First-principles data

monoclinic As2 Ga5 P2 Sb1 in Cm, -4.5% biaxial strain parallel to (001), zero out-of-plane strain; PBEsol; mean distance to the closest neighbouring atom 2.332 Å; minimum first-shell distance around As 2.376 Å; longest As bond length in the first coordination shell 2.402 Å